Q: What does transition-state theory on RPBE with r2SCAN+rVV10's prefactor give for a single Bi adatom at a close-packed step of Ir(100) (remark: the same calculation in r2SCAN+rVV10 missed its lab check on barriers)?
A: The step-down hop rate per path at 25 °C is 5.6e-07 s⁻¹, the step-down hop rate per path at 100 °C is 0.0029 s⁻¹, the step-down hop rate per path at 250 °C is 51 s⁻¹ and the step-down hop rate per path at 400 °C is 11000 s⁻¹.

Q: What does transition-state theory on r2SCAN+rVV10 give for a single Co adatom at a close-packed step of Mo(110) (remark: this method missed its lab check on barriers; the search for paths was incomplete; a saddle lies slightly off the traced path; functionals disagree on its spin; the slab's magnetism may be an artefact)?
A: The step-down hop rate per path at 25 °C is 0.014 s⁻¹, the step-down hop rate per path at 100 °C is 10 s⁻¹, the step-down hop rate per path at 250 °C is 20000 s⁻¹ and the step-down hop rate per path at 400 °C is 1.3e+06 s⁻¹.

Task: estimate the transition-state theory on RPBE result for a single Pt adatom at a close-packed step of Ni(100) (remark: the same calculation in r2SCAN+rVV10 missed its lab check on barriers; the search for paths was incomplete; a saddle lies slightly off the traced path).
Answer: step-down hop rate per path at 25 °C 3.3e-08 s⁻¹, step-down hop rate per path at 100 °C 0.00032 s⁻¹, step-down hop rate per path at 250 °C 11 s⁻¹ and step-down hop rate per path at 400 °C 3700 s⁻¹

Q: What does transition-state theory on PBEsol give for a single Ti adatom at a close-packed step of V(110) (remark: the same calculation in r2SCAN+rVV10 missed its lab check on barriers)?
A: The step-down hop rate per path at 25 °C is 1.2e-07 s⁻¹, the step-down hop rate per path at 100 °C is 0.00094 s⁻¹, the step-down hop rate per path at 250 °C is 27 s⁻¹ and the step-down hop rate per path at 400 °C is 8000 s⁻¹.

Q: What does transition-state theory on r2SCAN+rVV10 with PBEsol's prefactor give for isolated Ti(ads) at step B (triangular microfacet) of Pt(111) (remark: this method missed its lab check on barriers; the adatom is metastable, as it's lower once it enters or rearranges the surface; the slab's magnetism may be an artefact)?
A: The step-down hop rate per path at 25 °C is 0.040 s⁻¹, the step-down hop rate per path at 100 °C is 25 s⁻¹, the step-down hop rate per path at 250 °C is 39000 s⁻¹ and the step-down hop rate per path at 400 °C is 2.3e+06 s⁻¹.

Q: What does transition-state theory on r2SCAN+rVV10 give for a single Mg adatom at an A step (with a square microfacet) of Os(0001) (remark: this method missed its lab check on barriers)?
A: The step-down hop rate per path at 25 °C is 1.8e+10 s⁻¹ and the step-down hop rate per path at 100 °C is 5e+10 s⁻¹.

Q: What does transition-state theory on PBEsol give for isolated Rh(ads) at step B (triangular microfacet) of Hf(0001) (remark: the same calculation in r2SCAN+rVV10 missed its lab check on barriers)?
A: The step-down hop rate per path at 25 °C is 1.1e-17 s⁻¹, the step-down hop rate per path at 100 °C is 8.9e-12 s⁻¹, the step-down hop rate per path at 250 °C is 4.8e-05 s⁻¹ and the step-down hop rate per path at 400 °C is 0.26 s⁻¹.

Task: estimate the transition-state theory on r2SCAN+rVV10 with PBEsol's prefactor result for a single Fe adatom at a close-packed step of Rh(100) (remark: this method missed its lab check on barriers; the program warned about an electronic state; the slab's magnetism may be an artefact).
Answer: step-down hop rate per path at 25 °C 7.3e-11 s⁻¹, step-down hop rate per path at 100 °C 2.7e-06 s⁻¹, step-down hop rate per path at 250 °C 0.43 s⁻¹ and step-down hop rate per path at 400 °C 330 s⁻¹

Task: estimate the transition-state theory on RPBE with PBEsol's prefactor result for one adsorbed Al atom at a B-type step (triangular microfacet) of Al(111) with an alternating Al–Mn step edge (remark: the same calculation in r2SCAN+rVV10 missed its lab check on barriers; the added element's arrangement is assumed; only a scale, as the barrier is under 3 kT).
Answer: step-down hop rate per path at 25 °C 1e+11 s⁻¹, step-down hop rate per path at 100 °C 1.6e+11 s⁻¹, step-down hop rate per path at 250 °C 2.6e+11 s⁻¹ and step-down hop rate per path at 400 °C 3.5e+11 s⁻¹

Q: What does transition-state theory on PBEsol give for isolated Mn(ads) at step B (triangular microfacet) of Pd(111) (remark: the same calculation in r2SCAN+rVV10 missed its lab check on barriers)?
A: The step-down hop rate per path at 25 °C is 3.1 s⁻¹, the step-down hop rate per path at 100 °C is 770 s⁻¹, the step-down hop rate per path at 250 °C is 410000 s⁻¹ and the step-down hop rate per path at 400 °C is 1.3e+07 s⁻¹.